Computed values

With MS-B86bl, we obtain for the (11-20) surface of As2 Cs3 Na2 Rb1 in #156 (10.8 Å thin film) an EA of 1.78 eV.